formula & symmetry & case & theory & E$_{vac}$ − E$_F$ [eV] \\
\hline
Sc$_3$PdNi$_2$ (110) surface & P4/mmm & slab thickness = 8.9 Å & GGA-PBEsol & 3.57 \\
WMo2ReSe8 & Pm & sheet, 1 layer & r2SCAN+D3(BJ) & 3.88 \\